Computed values

PBEsol predicts that Ge4SnSiN8 in Pm has an ε_s of 11.8.
PBE+D3 predicts that the (110) surface of zinc-blende AlAs in F-43m (18.1 Å film) has a valence band maximum below the vacuum level of 5.23 eV. Measurements on AlAs (F-43m) find an ionisation energy of 6 eV.
rSCAN predicts that a neutral V_Cr center in TiCrC2 in R-3m (28 atoms per supercell, pure elements as reference) (remark: doubtful: it includes the strain energy of another functional's geometry) has a formation enthalpy of 4.53 eV.
HSE06@PBE predicts that the (0001) surface of beta-Si3N4 in P63/m (4.4 Å film) has a calculated bandgap of 2.66 eV. In experiments on bulk Si3N4 (amorphous), the band gap is 5.0 eV (approximate value).
GW (G0W0 from PBE) gives zinc-blende SnC in F-43m a calculated bandgap of 1.42 eV.
PBEsol predicts that a (11-20) slab of Sn2GeSeTe2 in P3m1 (film thickness 4.3 Å) has a surface energy of 0.27 J/m^2.
PBEsol gives a (110) slab of HfTiGe2Si2 in F222 (film thickness 4.3 Å) a mean nearest-neighbour distance of 2.527 angstrom, a slab thickness d between the centres of the outermost atoms of 3.261 angstrom and a shortest interatomic contact of 2.471 angstrom.
PBEsol predicts that InGa2As2Sb in P3m1 has a bulk modulus K of 59 GPa.